Task: estimate the PBE0-D3(BJ)//ωB97X-D3(BJ) result for the gas-phase ion-pair formation e⁻ + Sb(OMe) → Sb⁻ + OCH3⁺ (rearranged) + e⁻ (remark: not checked against measurements).
Answer: 0 K thermochemical limit for the reaction 8.69 eV

Task: estimate the RPBE//rev-vdW-DF2 result for the reaction Mo(CH3)Cl4* → MoCl4* + CH3* on Mo(321) (remark: this method puts whole depositions too far uphill).
Answer: surface reaction energy ΔE, each adsorbate in its own cell -0.94 eV

Q: What does transition-state theory on ωB97M-V//r²SCAN+rVV10 give for the reaction O-H* + Hf(MeCp)2Me(OMe) → O-Hf(MeCp)2Me* + MeOH (Hf(MeCp)2Me(OMe) = methoxo(methyl)bis(methylcyclopentadienyl)hafnium) at a full inhibitor layer of (dimethylamino)trimethylsilane (bound by SiMe3(NMe2) + H* → SiC3H9* + C2H7N; 2.5 per nm²), less one molecule per cell, on amorphous HfO2 film surface with an areal OH density of 6.7/nm² (1.19 nm² cell, gas at 10 Pa) (remark: not checked against measurements; one patch of a glass that a learned potential made; with estimated vibrations)?
A: The base-10 logarithm of the per-site net rate in s⁻¹ at 150 °C, assuming no competing reactions is -10.3, the base-10 logarithm of the per-site net rate in s⁻¹ at 250 °C, assuming no competing reactions is -9.1 and the base-10 logarithm of the per-site net rate in s⁻¹ at 350 °C, assuming no competing reactions is -8.5.

Q: What does transition-state theory on r²SCAN+rVV10 give for one H2O molecule in normal-density SiO2 continuous random network generated by bond switching (at one cell's bottleneck, in a ring of 8 Si and 8 O atoms, centred 1.98 Å from the nearest atom of the undisturbed glass, closest contact H to O 1.60 Å) (remark: not checked against measurements; the glass is a bond-switching model; uncertain by an order of magnitude or more; a real film may be far more permeable)?
A: The log10 permeability coefficient (mol m⁻¹ s⁻¹ Pa⁻¹) for that cell at 200 °C, dilute gas is -21.6, the log10 permeability coefficient (mol m⁻¹ s⁻¹ Pa⁻¹) for that cell at 400 °C, dilute gas is -19.8 and the log10 permeability coefficient (mol m⁻¹ s⁻¹ Pa⁻¹) for that cell at 900 °C, dilute gas is -17.9.

Task: estimate the scalar-relativistic LDA result for the Rb–La pair (neutral atoms, isolated) (lowest electronic state found, classical scattering by the repulsive part of the potential, by centre-of-mass energy) (remark: not checked against measurements).
Answer: diffusion cross-section Q⁽¹⁾ at E = 100 eV 5.79 Å², diffusion cross-section Q⁽¹⁾ at E = 300 eV 3.51 Å², diffusion cross-section Q⁽¹⁾ at E = 1000 eV 1.87 Å² and diffusion cross-section Q⁽¹⁾ at E = 3000 eV 0.994 Å²

Task: estimate the rev-vdW-DF2//r²SCAN+rVV10 result for a neutral In atom on Ga's site in clean GaN(0001)-2×2 with Ga adatoms (1.05 nm² cell) (remark: r2SCAN+rVV10 missed its lab check).
Answer: segregation energy from the fifth atomic layer to an adatom's place (negative if favourable) -1.37 eV, segregation energy from the fifth atomic layer to the top atomic layer (a site that bears an adatom) (negative if favourable) -0.81 eV, segregation energy from the fifth atomic layer to the top atomic layer (a threefold site) (negative if favourable) -0.59 eV and segregation energy, E(atomic layer 3) − E(atomic layer 5) -0.03 eV

Q: What does detailed balance with unit sticking on r²SCAN+rVV10//rev-vdW-DF2 give for the CH3CH2I/W(110) adsorption system (remark: the same calculation in rev-vdW-DF2 missed its lab check on binding energies)?
A: The base-10 logarithm of the desorption rate constant in s⁻¹ at 200 °C is 0.1, the base-10 logarithm of the desorption rate constant in s⁻¹ at 300 °C is 2.8 and the base-10 logarithm of the desorption rate constant in s⁻¹ at 400 °C is 4.7.

Task: estimate the r²SCAN+rVV10 result for wurtzite Al0.75Sc0.25N:Ti with 18.8% cation-site substitution and 6.25% of cation sites vacant for charge compensation (stress-free, one quasi-random Al24Sc12Ti9N48 cell) (remark: this method missed its lab check).
Answer: kt² 32.5 %

Q: What does harmonic transition-state theory on RPBE//rev-vdW-DF2 give for the reaction AlH(N(CH3)2)* → Al(N(CH3)2)* + H* on Al/Co-terminated CoAl(110)?
A: The log10 of the reverse reaction rate per site in s⁻¹ at unit coverages and 300 °C is 11.8.

Task: estimate the PBEsol + Boltzmann transport with a constant relaxation time result for CaPdIn2 in No. 63 (r2SCAN structure, axes a < c < b) (remark: the same calculation in r2SCAN missed its lab check on Hall coefficients for a constant mean free path; a component's sign depends on the scattering that is assumed).
Answer: ordinary low-field Hall coefficient RH for B ∥ a at 295 K (negative for electrons) -0.631 ×10⁻¹⁰ m³/C, ordinary RH (B ∥ b, B → 0, 295 K) 2.96 ×10⁻¹⁰ m³/C, low-field ordinary Hall coefficient RH at 295 K for B ∥ c 1.20 ×10⁻¹⁰ m³/C and orientationally averaged weak-field ordinary Hall coefficient at 295 K 1.17 ×10⁻¹⁰ m³/C

Q: What does HSE06 on r²SCAN geometries give for an O atom (bonded to 2 In and 1 Ga at 1.79 to 2.24 Å) in amorphous 2:2:1 indium-gallium-zinc oxide (defect-free, quenched sample 3) (remark: such values missed their lab check; a learned potential made the glass)?
A: The ¹⁷O quadrupolar coupling constant C_Q is 5.30 MHz.

Task: estimate the transition-state theory with Eckart tunneling on PW6B95-D3(BJ)//ωB97X-D3(BJ) result for the gas-phase ligand exchange WF6 + BCl3 → WClF5 + BCl2F (remark: not checked against measurements).
Answer: log10(k∞/cm³ molecule⁻¹ s⁻¹) at 100 °C -24.9, log10(k∞/cm³ molecule⁻¹ s⁻¹) at 200 °C -22.5, log10(k∞/cm³ molecule⁻¹ s⁻¹) at 300 °C -21.0 and log10(k∞/cm³ molecule⁻¹ s⁻¹) at 400 °C -19.9

Task: estimate the DFT (r2SCAN) result for CsCl-type ScAg (remark: not checked against measurements).
Answer: ballistic conductance per unit area across the (001) plane 0.681 ×10¹⁵ S/m², ballistic conductance per unit area across the (110) plane 0.767 ×10¹⁵ S/m², ballistic conductance per unit area across the (111) plane 0.810 ×10¹⁵ S/m² and average Sharvin conductance per unit area over all plane orientations 0.761 ×10¹⁵ S/m²

Q: What does rev-vdW-DF2 give for solid W(C10H9)(allyl)(CO)2 (C10H9 has SMILES Cc1cc2cccc[c-]2c1) (molecular crystal, space group P21/c, 4 formula units per primitive cell, hypothetical packing copied from the Mo analogue) (remark: this method missed its lab check on differences between like compounds; this functional's sublimation energies depend on the pseudopotentials)?
A: The E_sub (no ZPE or thermal corrections) is 115.1 kJ/mol, the Δ_subH at 298 K (approximated by static Δ_subE − 2RT) is 110.2 kJ/mol, the energy required to separate the crystal into isolated molecules frozen at their crystal geometry is 119.0 kJ/mol and the ΔE_relax (isolated molecule, crystal geometry → optimized geometry) is -3.8 kJ/mol.

Q: What does PBEsol ΔSCF on r²SCAN+rVV10 geometries give for a Cl atom (bonded to 3 Ir of the surface) of reacted SiHCl3 (split into Cl2Si (on Ir), H (on Ir) and Cl (on Ir)) on pristine Ir(111) (coverage 0.98 per nm²) (remark: its lab check passed, but had no case like this; other products may be lower)?
A: The Cl 2p3/2 binding energy (referenced to the Fermi level, calibrated to one measured line) is 198.91 eV.

Q: What does scalar-relativistic r²SCAN give for the Be–Co pair (neutral atoms, isolated) (lowest electronic state found)?
A: The energy difference ΔE between the second-lowest and lowest electronic configurations found at a separation of 1 Å is 0.06 eV, the energy difference ΔE between the second-lowest and lowest electronic configurations found at a separation of 1.5 Å is 0.92 eV and the energy difference ΔE between the second-lowest and lowest electronic configurations found at a separation of 1.6 Å is 0.47 eV.